Calculated properties

DFT (r2SCAN) run on Y6As2PSe3 (space group C2/m) finished: abs. cross section per particle volume (small sphere in water, 400–700 nm) = 8.4 μm²/μm³, abs. cross section per particle volume (small sphere in water, 700–1350 nm) = 26 μm²/μm³
DFT (r2SCAN) run on RhAuAl2 (space group Cm) finished: abs. cross section per particle volume (small sphere in water, 400–700 nm) = 13 μm²/μm³, abs. cross section per particle volume (small sphere in water, 700–1350 nm) = 5.2 μm²/μm³
DFT (r2SCAN) run on Sc2IrPt3Ge4 (space group P-4m2) finished: abs. cross section per particle volume (small sphere in water, 400–700 nm) = 15 μm²/μm³, abs. cross section per particle volume (small sphere in water, 700–1350 nm) = 5.3 μm²/μm³
DFT (r2SCAN) run on Li2AgIn (space group F-43m) finished: abs. cross section per particle volume (small sphere in water, 400–700 nm) = 52 μm²/μm³, abs. cross section per particle volume (small sphere in water, 700–1350 nm) = 1.2 μm²/μm³
DFT (r2SCAN) run on CaY2CBi (space group P4/mmm) finished: abs. cross section per particle volume (small sphere in water, 400–700 nm) = 12 μm²/μm³, abs. cross section per particle volume (small sphere in water, 700–1350 nm) = 11 μm²/μm³
DFT (r2SCAN) run on CaAg4Sb2 (space group R-3m) finished: abs. cross section per particle volume (small sphere in water, 400–700 nm) = 12 μm²/μm³, abs. cross section per particle volume (small sphere in water, 700–1350 nm) = 1.4 μm²/μm³
DFT (r2SCAN) run on Pd6CuZn5 (space group Cmmm) finished: abs. cross section per particle volume (small sphere in water, 400–700 nm) = 23 μm²/μm³, abs. cross section per particle volume (small sphere in water, 700–1350 nm) = 5.3 μm²/μm³
DFT (r2SCAN) run on Sr3Pt4Sn4 (space group I-43m) finished: abs. cross section per particle volume (small sphere in water, 400–700 nm) = 25 μm²/μm³, abs. cross section per particle volume (small sphere in water, 700–1350 nm) = 4.9 μm²/μm³
r²SCAN+rVV10 run on La3MgO (space group Imm2) finished: abs. cross section per particle volume (small sphere in water, 400–700 nm) = 29 μm²/μm³, abs. cross section per particle volume (small sphere in water, 700–1350 nm) = 5.6 μm²/μm³
DFT (r2SCAN) run on SrAu4Sn (space group F-43m) finished: abs. cross section per particle volume (small sphere in water, 400–700 nm) = 16 μm²/μm³, abs. cross section per particle volume (small sphere in water, 700–1350 nm) = 6.0 μm²/μm³
DFT (r2SCAN) run on V3W3Si2 (space group R32) finished: abs. cross section per particle volume (small sphere in water, 400–700 nm) = 8.7 μm²/μm³, abs. cross section per particle volume (small sphere in water, 700–1350 nm) = 3.2 μm²/μm³
DFT (r2SCAN) run on Y2Ge2Bi (space group P4/mbm) finished: abs. cross section per particle volume (small sphere in water, 400–700 nm) = 15 μm²/μm³, abs. cross section per particle volume (small sphere in water, 700–1350 nm) = 6.3 μm²/μm³
DFT (r2SCAN) run on Ba2IrZn2 (space group C2/m) finished: abs. cross section per particle volume (small sphere in water, 400–700 nm) = 19 μm²/μm³, abs. cross section per particle volume (small sphere in water, 700–1350 nm) = 7.5 μm²/μm³
DFT (r2SCAN) run on Ca5Zn3 (space group P4/mmm) finished: abs. cross section per particle volume (small sphere in water, 400–700 nm) = 47 μm²/μm³, abs. cross section per particle volume (small sphere in water, 700–1350 nm) = 5.4 μm²/μm³
DFT (r2SCAN) run on Sc4Pt3Ga (space group R-3m) finished: abs. cross section per particle volume (small sphere in water, 400–700 nm) = 24 μm²/μm³, abs. cross section per particle volume (small sphere in water, 700–1350 nm) = 6.3 μm²/μm³
DFT (r2SCAN) run on Hf2In2C (space group R-3m) finished: abs. cross section per particle volume (small sphere in water, 400–700 nm) = 14 μm²/μm³, abs. cross section per particle volume (small sphere in water, 700–1350 nm) = 5.5 μm²/μm³
DFT (r2SCAN) run on Sc4AuPSe2 (space group P2/m) finished: abs. cross section per particle volume (small sphere in water, 400–700 nm) = 19 μm²/μm³, abs. cross section per particle volume (small sphere in water, 700–1350 nm) = 12 μm²/μm³
DFT (r2SCAN) run on TaZn (space group Cmme) finished: abs. cross section per particle volume (small sphere in water, 400–700 nm) = 13 μm²/μm³, abs. cross section per particle volume (small sphere in water, 700–1350 nm) = 4.9 μm²/μm³
r²SCAN+rVV10 run on CaAu2Sb2 (space group P21/m) finished: abs. cross section per particle volume (small sphere in water, 400–700 nm) = 13 μm²/μm³, abs. cross section per particle volume (small sphere in water, 700–1350 nm) = 4.3 μm²/μm³
DFT (r2SCAN) run on Ca2AgAu3Ge4 (space group P-4m2) finished: abs. cross section per particle volume (small sphere in water, 400–700 nm) = 24 μm²/μm³, abs. cross section per particle volume (small sphere in water, 700–1350 nm) = 5.4 μm²/μm³
DFT (r2SCAN) run on LaNiRhGaSn (space group P4/nmm) finished: abs. cross section per particle volume (small sphere in water, 400–700 nm) = 20 μm²/μm³, abs. cross section per particle volume (small sphere in water, 700–1350 nm) = 6.5 μm²/μm³
DFT (r2SCAN) run on Mg3Zn2Ga4 (space group C2/m) finished: abs. cross section per particle volume (small sphere in water, 400–700 nm) = 7.6 μm²/μm³, abs. cross section per particle volume (small sphere in water, 700–1350 nm) = 3.3 μm²/μm³
DFT (r2SCAN) run on HfVRh4Zn2 (space group P4/mmm) finished: abs. cross section per particle volume (small sphere in water, 400–700 nm) = 9.3 μm²/μm³, abs. cross section per particle volume (small sphere in water, 700–1350 nm) = 4.2 μm²/μm³
DFT (r2SCAN) run on MgZr4C2Bi (space group P-6m2) finished: abs. cross section per particle volume (small sphere in water, 400–700 nm) = 19 μm²/μm³, abs. cross section per particle volume (small sphere in water, 700–1350 nm) = 6.0 μm²/μm³
DFT (r2SCAN) run on Y6P5Se (space group C2/m) finished: abs. cross section per particle volume (small sphere in water, 400–700 nm) = 10 μm²/μm³, abs. cross section per particle volume (small sphere in water, 700–1350 nm) = 7.2 μm²/μm³
DFT (r2SCAN) run on TaRuPd2 (space group P4/mmm) finished: abs. cross section per particle volume (small sphere in water, 400–700 nm) = 8.2 μm²/μm³, abs. cross section per particle volume (small sphere in water, 700–1350 nm) = 2.7 μm²/μm³
DFT (r2SCAN) run on Cu2ZnGa (space group Pmmn) finished: abs. cross section per particle volume (small sphere in water, 400–700 nm) = 13 μm²/μm³, abs. cross section per particle volume (small sphere in water, 700–1350 nm) = 5.0 μm²/μm³
DFT (r2SCAN) run on Cu2Mo3Se4 (space group P-1) finished: abs. cross section per particle volume (small sphere in water, 400–700 nm) = 6.4 μm²/μm³, abs. cross section per particle volume (small sphere in water, 700–1350 nm) = 2.0 μm²/μm³
DFT (r2SCAN) run on Ti2Ni3Pd3 (space group Pmmm) finished: abs. cross section per particle volume (small sphere in water, 400–700 nm) = 7.4 μm²/μm³, abs. cross section per particle volume (small sphere in water, 700–1350 nm) = 1.6 μm²/μm³
DFT (r2SCAN) run on ScHfAg6 (space group Pmm2) finished: abs. cross section per particle volume (small sphere in water, 400–700 nm) = 23 μm²/μm³, abs. cross section per particle volume (small sphere in water, 700–1350 nm) = 6.0 μm²/μm³
DFT (r2SCAN) run on CaScGa2 (space group P4/mmm) finished: abs. cross section per particle volume (small sphere in water, 400–700 nm) = 15 μm²/μm³, abs. cross section per particle volume (small sphere in water, 700–1350 nm) = 6.0 μm²/μm³
r²SCAN+rVV10 run on Ta2NbSe6 (space group C2/m) finished: abs. cross section per particle volume (small sphere in water, 400–700 nm) = 19 μm²/μm³, abs. cross section per particle volume (small sphere in water, 700–1350 nm) = 5.9 μm²/μm³